Computed values

Calculations on HoI2Cl (space group C2/m) with r2SCAN+rVV10 yield an effective mass of holes at an angle of 4° to [101] of 0.59 m0, an effective mass of holes in the b direction of 2.0 m0 and an effective mass of holes at an angle of 5° to [10−1] of 2.0 m0. With r2SCAN meta-GGA, we obtain for Mg2Sc3CrS8 (space group R-3m) a largest magnetic moment from the spin density integrated over an atomic sphere of 2.80 μB.